Ag2O3 (silver(III) oxide) (Fdd2, orthorhombic), Hf on the Ag site, 1 in 12 by SOGGA (remark: doubtful: it includes the strain energy of another functional's geometry) -> substitutional energy -9.55 eV
NbMo3 (P4/mmm) by HISS -> density of electronic states g(E) within roughly 0.4 eV on either side of the Fermi level 0.378 states/eV per atom
SnHfS3Te (Cm, monoclinic), neutral Hf monovacancy (4-fold site), 24-atom cell, from the pure elements by SevenNet-0 (machine-learned potential) (remark: doubtful: it includes the strain energy of another functional's geometry) -> E_f 5.06 eV
ZrW2O8 (zirconium tungstate) (P-3m1, trigonal), 2D form, 1 layer by HSE12s+SOC -> electron affinity (EA) 5.32 eV
Sr2Ni3 (P-3m1) by MACE-MPA-0 (machine-learned potential) -> C44 7.85 GPa, ν (Hill average) 0.316
Zr4GeP2 (P21/m, monoclinic), neutral Zr-on-Ge antisite defect, 28-atom cell, from the pure elements by r2SCAN+SOC (remark: doubtful: it includes the strain energy of another functional's geometry) -> E_f 3.71 eV
SrRh6Ge3Si (P-6m2) by mBEEF -> density of electronic states g(E) within roughly 0.4 eV on either side of the Fermi level 0.384 states/eV per atom
RuCoNi2 (P-6m2), (11-20) surface, 3.8 Å film by HISS (remark: doubtful: the run may have ended in a false, metastable or unconverged electronic or spin state) -> density of electronic states g(E) within roughly 0.2 eV on either side of the Fermi level 0.226 states/eV per atom, degree of spin polarisation around EF -4.15 %, maximum atom-resolved spin moment 2.328 μB
MoW3Se7Te (Pm, monoclinic), neutral Te-on-Se antisite defect (site 4 of 7), 24-atom cell by rVV10 -> theoretical max. energy gap near EF 0.769 eV, theoretical E_LUMO − E_HOMO 0.769 eV
TaMo (Pmmm) by r²SCAN -> a-axis lattice constant 3.214 Å, b 4.493 Å, c lattice constant 9.241 Å, density ρ 13.78 g/cm3, average distance from each atom to its closest neighbor 2.762 Å, shortest interatomic distance 2.759 Å
In2HgTe2 (P-1), neutral Te vacancy (6-fold site), 30-atom cell by SOGGA -> density of electronic states g(E) within roughly 0.4 eV on either side of the Fermi level 0.366 states/eV per atom
GeSbSe (C2/m, monoclinic), 2D form, 2 layers by DFT-LDA -> ionisation energy 4.73 eV